Computed values

lacunar spinel V<sub>4</sub>GaS<sub>8</sub> (#216) was studied in DFT (PBEsol), where its DOS within ~0.4 eV of E<sub>F</sub> equals 0.640 states/eV per atom.

Within DFT (PBEsol), Sc4PS4 (I4/m) is found to have a bulk modulus of 81 GPa.